Relaxed structures from a DFT study of Ag substituting for Ru at the Σ3 (111)[1-10] symmetric tilt grain boundary in CsCl-type RuAl

They can include metastable forms and reference structures, such as a clean host or a free molecule. Learned potentials proposed many of the starting structures, and made any amorphous part.

A bicrystal and its third vector (AgAl56Ru55), relaxed in r2SCAN:
112
Lattice="8.4373 0 0 4.2186 7.3069 0.0001 0 0.0002 25.0086" pbc="T T T"
Al 6.328 4.872 0.01
Ru 2.109 0.001 1.157
Ru 6.328 0.001 1.181
Ru 4.218 3.654 1.157
Ru 8.438 3.654 1.157
Al 2.109 2.436 1.923
Al 6.328 2.444 1.967
Al 4.226 6.086 1.967
Al 8.43 6.086 1.967
Ru 4.224 1.215 2.594
Ru 8.431 1.215 2.594
Ru 6.328 4.872 2.616
Ru 10.547 4.879 2.594
Al 6.328 0.001 3.775
Al 4.224 3.657 3.755
Al 8.433 3.657 3.755
Al 6.328 7.302 3.755
Ru 2.11 2.436 4.442
Ru 6.328 2.43 4.495
Ru 4.213 6.093 4.495
Ru 8.443 6.093 4.495
Al 6.328 4.872 5.348
Al 4.218 1.219 5.373
Al 8.439 1.219 5.373
Al 10.547 4.87 5.373
Ru 4.224 3.656 6.245
Ru 8.433 3.657 6.245
Ru 6.329 7.302 6.245
Ru 6.328 0 6.266
Al 2.11 2.436 6.963
Al 6.328 2.416 7.129
Al 4.201 6.1 7.129
Al 8.455 6.099 7.13
Ru 4.184 1.238 8.04
Ru 8.472 1.238 8.039
Ru 10.547 4.832 8.039
Ru 6.328 4.871 7.961
Al 4.311 3.706 8.739
Al 8.346 3.707 8.738
Al 6.329 7.201 8.739
Al 6.329 0 8.773
Ag 2.11 2.436 9.691
Ru 6.329 2.437 9.853
Ru 4.221 6.089 9.853
Ru 8.437 6.088 9.854
Al 6.329 4.871 10.546
Al 4.267 1.191 10.607
Al 8.391 1.19 10.606
Al 10.548 4.927 10.607
Ru 2.11 0.045 11.354
Ru 6.329 0.001 11.403
Ru 4.181 3.632 11.354
Ru 8.477 3.631 11.353
Al 2.11 2.436 12.529
Al 6.328 2.457 12.477
Al 4.237 6.079 12.477
Al 8.419 6.079 12.478
Ru 6.328 0 13.718
Ru 4.229 3.66 13.692
Ru 8.426 3.66 13.691
Ru 6.327 7.296 13.691
Al 4.205 1.226 14.486
Al 8.45 1.227 14.485
Al 6.328 4.873 14.488
Al 10.546 4.856 14.486
Ru 6.327 2.424 15.117
Ru 4.206 6.096 15.117
Ru 8.448 6.096 15.118
Ru 2.109 2.436 15.158
Al 2.109 0.001 16.278
Al 6.328 0.001 16.298
Al 4.218 3.654 16.278
Al 8.437 3.654 16.278
Ru 4.219 1.218 17.015
Ru 8.437 1.218 17.015
Ru 6.328 4.872 17.007
Ru 10.546 4.873 17.015
Al 2.109 2.436 17.891
Al 6.328 2.436 17.887
Al 4.218 6.09 17.887
Al 8.437 6.09 17.887
Ru 6.327 0.001 18.776
Ru 4.22 3.655 18.766
Ru 8.436 3.655 18.766
Ru 6.328 7.306 18.766
Al 4.218 1.219 19.647
Al 8.437 1.219 19.647
Al 6.328 4.872 19.645
Al 10.546 4.872 19.647
Ru 2.109 2.437 20.52
Ru 6.328 2.437 20.524
Ru 4.219 6.09 20.524
Ru 8.437 6.09 20.523
Al 2.109 0.001 21.254
Al 6.328 0.001 21.267
Al 4.219 3.655 21.254
Al 8.437 3.655 21.254
Ru 4.216 1.221 22.397
Ru 8.44 1.221 22.397
Ru 6.328 4.873 22.41
Ru 10.547 4.869 22.397
Al 2.109 2.437 23.048
Al 6.328 2.43 23.052
Al 4.213 6.094 23.052
Al 8.443 6.094 23.052
Ru 4.221 3.656 23.847
Ru 8.435 3.656 23.847
Ru 6.328 7.306 23.847
Ru 6.328 0.002 23.868
Al 4.218 1.219 25.001
Al 8.438 1.219 25.001
Al 10.547 4.872 25.001

A bicrystal and its third vector (AgAl28Ru27), relaxed in r2SCAN:
56
Lattice="4.2186 0 -0.0003 0 7.3069 -0.0042 -0.0016 -0.0144 25.0558" pbc="T T T"
Al 2.11 4.875 -0.002
Ru 0 3.658 1.145
Ru 2.109 0.007 1.17
Al 2.109 2.452 1.925
Al 0 6.088 1.965
Ru 0 1.219 2.577
Ru 2.109 4.886 2.601
Al 0 3.665 3.745
Al 2.109 0.002 3.768
Ru 2.109 2.435 4.445
Ru 0 6.104 4.496
Al 2.109 4.876 5.35
Al 0 1.227 5.376
Ru 0 3.664 6.233
Ru 2.109 0.007 6.267
Al 2.109 2.428 6.975
Al 0 6.117 7.124
Ru 2.109 4.842 7.992
Ru 0 1.265 8.091
Al -0.001 3.772 8.713
Al 2.109 7.203 8.771
Ag 2.109 2.427 9.717
Ru -0.001 6.084 9.827
Al 2.109 4.931 10.611
Al -0.001 1.136 10.713
Ru -0.001 3.587 11.344
Ru 2.109 0.019 11.44
Al -0.001 6.047 12.471
Al 2.108 2.421 12.574
Ru 4.217 3.647 13.702
Ru 2.108 7.262 13.768
Al 4.217 1.22 14.533
Al 2.108 4.813 14.533
Ru 4.217 6.08 15.143
Ru 2.108 2.386 15.209
Al 4.217 3.625 16.299
Al 2.108 7.278 16.341
Ru 4.217 1.189 17.067
Ru 2.108 4.843 17.052
Al 2.107 2.407 17.934
Al 4.217 6.059 17.929
Ru 4.217 3.626 18.801
Ru 2.107 7.276 18.816
Al 4.217 1.19 19.694
Al 2.107 4.841 19.688
Ru 2.107 2.407 20.563
Ru 4.217 6.059 20.567
Al 4.217 3.625 21.29
Al 2.107 7.278 21.306
Ru 4.217 1.194 22.434
Ru 2.107 4.84 22.447
Al 2.107 2.4 23.092
Al 4.216 6.069 23.095
Ru 4.216 3.63 23.883
Ru 2.107 7.277 23.903
Al -0.001 1.208 25.036

A bicrystal and its third vector (AgAl14Ru13), relaxed in r2SCAN:
28
Lattice="4.2186 0 0 2.1093 3.6535 0 -0.0003 0.0003 25.1425" pbc="T T T"
Ru 2.108 0.002 1.146
Al 2.108 2.438 1.931
Ru 4.218 1.22 2.578
Al 2.109 0.002 3.742
Ru 2.109 2.438 4.459
Al 4.218 1.22 5.347
Ru 2.109 0.002 6.249
Al 2.109 2.438 6.988
Ru 4.218 1.22 8.099
Al 2.109 0.002 8.699
Ag 2.108 2.438 9.759
Al 4.218 1.22 10.862
Ru 2.108 0.002 11.364
Al 2.108 2.438 12.69
Ru 2.108 0.003 13.757
Al 4.217 1.221 14.632
Ru 2.107 2.439 15.321
Al 2.107 0.003 16.362
Ru 4.217 1.221 17.16
Al 2.107 2.439 18.006
Ru 2.107 0.003 18.88
Al 4.217 1.221 19.772
Ru 2.107 2.439 20.638
Al 2.107 0.003 21.374
Ru 4.217 1.221 22.509
Al 2.108 2.439 23.168
Ru 2.108 0.003 23.97
Al 4.217 1.221 25.116
